Computed values

formula	symmetry	case	functional	remark	result
monoclinic Bi1 In3 Te6	P21/m	2D sheet, N = 2 layers	v2-sregTM	-	conduction band minimum below the vacuum level 4.38 eV
monoclinic Br2 Cl2 Hf1	P2/c	vanadium replacing hafnium, 1 of 6 replaced	PET-OMat-S+D3(BJ) (machine-learned potential)	-	substitution energy E_sub 3.63 eV
monoclinic Al2 Ga1 Hf1 Zn3	C2/m	-	SevenNet-0 (machine-learned potential)	-	formation enthalpy -0.15 eV per atom
monoclinic Ge1 Mg2 O8 Si2	C2/m	-	MACE-MPA-0 (machine-learned potential)	without LO-TO splitting	top zone-centre optical mode 998 cm⁻¹
rhombohedral C7 Si5 Ti2	R3m	phosphorus replacing silicon (site 2 of 5), with 20% phosphorus	r²SCAN	doubtful: the moment doesn't fit the electron count, so bands are partly filled on this k-mesh	net spin magnetization integrated over the cell 0.847 Bohr magnetons; maximum atom-resolved spin moment 0.360 Bohr magnetons
Ag3ZnIn3	P63/mmc	(0001) surface, 8.9 Å film	r2SCAN+D3(BJ)-ATM	doubtful	DOS within ~0.2 eV of E_F 0.329 states/eV per atom
triclinic S6 Se4 Sn3 Ti2	P-1	-	LDA	-	DOS within ~0.4 eV of E_F 0.271 states/eV per atom
monoclinic Au4 In1 Sn5	C2/m	-	r²SCAN	-	DOS within ~0.4 eV of E_F 0.367 states/eV per atom
orthorhombic Ga1 Pd2 Sr2	Immm	(100) face, 8.6 Å thick film	PBEsol	-	DOS within ~0.2 eV of E_F 0.671 states/eV per atom
rhombohedral Ag1 Pd2 Sn4	R-3m	-	r²SCAN	-	lattice constant a 4.388 Å; lattice parameter c 27.79 Å; ρ 8.553 g/cm³; average nearest-neighbour interatomic distance 2.746 Å; min. internuclear distance 2.701 Å
tetragonal WO3	P4/ncc	tellurium replacing tungsten, 1 of 8 replaced	PBEsol	doubtful	substitution energy E_sub 5.86 eV
ZrMo2N3	P63/mcm	neutral Mo vacancy, 36-atom cell, from the pure elements	LDA	doubtful: it includes the strain energy of another functional's geometry	E_form 1.81 eV